DFT results

Formula	System	Functional	Remark	Vibrational frequency in the harmonic approximation [cm^-1]
α-cristobalite SiO2(101) with 4.9 single silanols per nm²	band of the Si-O stretch of O bonded to Mg and Si (the lower in wavenumber of 2 such; one mode per cell) at the reacting site before the step Mg-O-H* + HfCl4 → Mg-O-HfCl3* + HCl (earlier: MgCp2 binds at O-H and loses Cp as CpH, then H2O replaces the grafted group's Cp with OH, releasing CpH), 1.6 nm² cell	rev-vdW-DF2	such values missed their lab check in r2SCAN+rVV10; other bonds also changed, which the equation doesn't show	1018
Si(100)-p(2×2) (clean, buckled dimers)	band of the Si-Cl stretch of Cl bonded to Si (one mode per cell) at the reacting site after the step SiMe3Cl → SiMe3* + Cl*, 1.2 nm² cell	DFT (PBEsol)	the product may have lower forms	500
β-Si3N4(0001) with 6.0 OH/nm² and 6.0 NH/nm²	band of the O-H stretch of hydrogen-bonded OH bonded to Si (the lower in wavenumber of 2 such; one mode per cell) at the reacting site after the step O-H* + Hf(NMe2)4 → O-Hf(NMe2)3* + HNMe2, 1.5 nm² cell	DFT (PBEsol)	such values missed their lab check in r2SCAN+rVV10; the product may have lower forms	3110
hydroxylated monoclinic HfO2(-111), with 2.3 terminal OH and 2.3 bridging OH per nm²	band of the Ru-O stretch of OH bonded to Hf and Ru (mixed with the bend of OH bonded to Hf and Ru; one mode per cell) at the reacting site after the step O-H* + Ru(EtCp)(dmpd) → O-Ru(EtCp)* + Hdmpd (dmpd = 2,4-dimethylpentadienyl), 1.3 nm² cell	rev-vdW-DF2	such values missed their lab check in r2SCAN+rVV10; the product may have lower forms; less sure, as it couples to atoms that were held	487
clean Ru(0001)	band of the symmetric Ga-C stretch of CH3 bonded to Ga (one mode per cell) at the reacting site after the step GaMe3 → GaMe2* + Me*, 1.0 nm² cell	rev-vdW-DF2	such values missed their lab check in r2SCAN+rVV10; the product may have lower forms	487